First-principles data

1. C₈H₇NS [P2₁]: r2SCAN+rVV10 electron effective mass m_n* (density of states) 2.6 m₀, conduction band effective density of states N_c at room temperature 1.1e+20 cm⁻³, energy of the next conduction band above the lowest one 0.34 eV, hole effective mass 5.4 m₀, valence-band density-of-states effective mass 6.1 m₀, hole effective density of states (Nv) at room temperature 3.8e+20 cm⁻³
2. cubic CaO₃Si perovskite: r2SCAN meta-GGA 11 component of the elastic stiffness tensor in Voigt notation 391 GPa, 12 component of the elastic stiffness tensor in Voigt notation 170 GPa, 44 component of the elastic stiffness tensor in Voigt notation 229 GPa
3. CsI₈Pb₂V [P1̄]: r2SCAN+U+rVV10 V_zz(Cs) -3.09 ×10²¹ V/m², electric field gradient asymmetry η at the cesium nucleus 0.94, unsigned quadrupole coupling constant (QCC) of Cs 0.256 MHz, highest pure quadrupole resonance frequency of cesium 0.050 MHz, V_zz(Pb) -5.96 ×10²¹ V/m², electric field gradient asymmetry η at the lead nucleus 0.94
4. CuLa₄NiO₈ [C2/m]: r2SCAN+U average Bader charge of La 2.11 e, average Bader charge of Cu 1.13 e, average Bader charge of Ni 1.27 e, average Bader charge of O -1.35 e